Calculated properties

According to MACE-MPA-0 (machine-learned potential), HgZn3S4 in Cm (at p = 0.5 GPa) has a lowest optical phonon at the zone centre (negative if imaginary) of 37.83 cm⁻¹. According to DFT-PBEsol, In2Al2SbAs3 in P-4m2 (uniaxial ε_[001] = +1.5%, ε⊥ = 0) has an energy relative to the unstrained cell of 1.517 meV/atom and a uniaxial stress, positive in tension of 1.207 GPa.